Computed values

Ti6InGaN2 [P4/mmm, no. 123] by WC (remark: doubtful: the average over energy may be far from the value at the Fermi level itself, and can even change the other way) => DOS near EF (about ±0.2 eV) 0.969 states/eV per atom
ScFeO3 [R-3c, no. 167] by GGA-PBEsol => magnetization M 0.20 μ_B/atom
HfWN2 [P-6, no. 174], +1.6% (10-10) biaxial strain by LAK => calculated bandgap 0.00 eV
LiPbTeF [P4/nmm, no. 129] by GGA-PBEsol => theoretical density 7.008 g/cm3, mean distance to the closest neighbouring atom 2.653 Å, length of lattice vector a 4.243 Å, c-axis length 9.495 Å, Li-site bond length averaged over the 8 nearest neighbours 2.877 Å
RhNi3Cu4 [I4/mmm, no. 139], external pressure of 5 GPa by GGA-PBEsol => DOS near EF (about ±0.2 eV) 1.442 states/eV per atom, spin polarization near the Fermi level -39.05 %, maximum local spin moment 0.405 μB
TiTa2Se4 [C2/m, no. 12] by PET-OMat-S (machine-learned potential) => min. optical phonon freq. at Γ (imag. as negative) 89.85 cm-1
ZrMo2O8 [P-3m1, no. 164], external pressure of 3 GPa by SCAN+rVV10 => calculated minimum direct band gap 3.568 eV
Ge4Si5C3 [Pm, no. 6], external pressure of 4 GPa by GGA-PBEsol => calculated bandgap 0.00 eV
Zr3Pt [Cmcm, no. 63] by GGA-PBEsol => mean atomic volume 20.5 Å3/atom
ordered Rb0.5Li1.5S [C2/m, no. 12] by AM05 => heat of formation -1.25 eV per atom
In2O [P-3m1, no. 164] by HSE (remark: doubtful: it includes the strain energy of another functional's geometry) => heat of formation -0.60 eV per atom
Ir2CoPdSi2 [P3m1, no. 156], (0001) biaxial strain, ε∥ = -3%, ε⊥ = 0 by GGA-PBEsol => calculated bandgap 0.00 eV
Co2PdNi2 [C2/m] by PBEsol+DMFT => maximum dynamically screened moment of a d shell in the paramagnetic state 1.152 μB, largest equal-time local magnetic moment of any d shell 1.728 μB, quasiparticle mass enhancement 1/Z 2.707
CsIF2 [P6_3/mmc, no. 194] by BEEF-vdW => C11 15.17 GPa, C12 8.81 GPa, C13 10.16 GPa, C33 17.57 GPa, C44 -0.73 GPa
Na2AlBO4 [I-4, no. 82] by SevenNet-l3i5 (machine-learned potential) => heat of formation -2.38 eV per atom
Hf2NbS3Te3 [P3m1, no. 156], (0001) biaxial strain, ε∥ = -3%, ε⊥ = 0 by r2SCAN+D3(BJ) => mean distance to the closest neighbouring atom 2.645 Å, smallest first-neighbour distance of niobium 2.483 Å, longest center-to-vertex distance in the Nb coordination polyhedron 2.483 Å
CdZrN2 [I4_1/amd, no. 141], +1.5% [001] uniaxial strain by HSE => mean atomic volume 13.0 Å3/atom
Zn3Se2Te [I-4m2, no. 119] by HSE06+BSE => median optical transition energy E_med 4.805 eV
Ba3Zn2O5 [Immm, no. 71] by r²SCAN => mean atomic volume 16.9 Å3/atom
Ta6PdPt [Pm-3], +0.8% uniaxial strain along [111] by BEEF-vdW => mean atomic volume 17.6 Å3/atom
YHf4Fe5 [P4/mmm, no. 123] by PET-OMat-S (machine-learned potential) => min. optical phonon freq. at Γ (imag. as negative) 41.31 cm-1
CrPd2Cu [Fmmm, no. 69] by r²SCAN => theoretical density 9.719 g/cm3, mean distance to the closest neighbouring atom 2.673 Å, length of lattice vector a 5.565 Å, length of lattice vector b 5.577 Å, c-axis length 7.230 Å, Cr-site bond length averaged over the 12 nearest neighbours 2.711 Å
ZrTi2Nb6 [C2/m] by HISS => DOS near EF (about ±0.2 eV) 0.969 states/eV per atom
η-AuSn4 [Ccce], +3.6% uniaxial strain along [100] by SevenNet-l3i5 (machine-learned potential) => strain-induced change in total energy 2.271 meV atom⁻¹, σ_uniaxial (tensile > 0) 0.775 GPa
LiCa2AgCl6 [R3, no. 146], (0001) biaxial strain, ε∥ = +2%, ε⊥ = 0 by GGA-PBEsol => conduction-band effective mass 0.48 m0
Co5Al [P-62m], at 2 GPa by PBEsol+DMFT => maximum dynamically screened moment of a d shell in the paramagnetic state 0.592 μB, largest equal-time local magnetic moment of any d shell 1.526 μB, quasiparticle mass enhancement 1/Z 1.914
Cu4Lu4Se7S [Imm2] by r²SCAN => theoretical density 6.295 g/cm3, mean distance to the closest neighbouring atom 2.471 Å, length of lattice vector a 8.480 Å, length of lattice vector b 8.510 Å, c-axis length 11.25 Å, Lu-site bond length averaged over the 4 nearest neighbours 2.652 Å
RhCu7 [P-6m2, no. 187] by r²SCAN => mean atomic volume 13.0 Å3/atom
C6H2Cl2O4 [P2_1/c, no. 14], external pressure of 1.5 GPa by rVV10 (remark: without LO-TO splitting) => highest optical phonon frequency at Γ 3050 cm-1
Ag4In4S6TeSe [P1, no. 1] by WC (remark: doubtful: it includes the strain energy of another functional's geometry) => heat of formation -0.38 eV per atom
Mg2Sc3MnS8 [R-3m, no. 166] by GGA-PBEsol => mean atomic volume 20.5 Å3/atom
VN4 [P-1, no. 2] by GGA-PBEsol (remark: not the ground state) => mean atomic volume 8.0 Å3/atom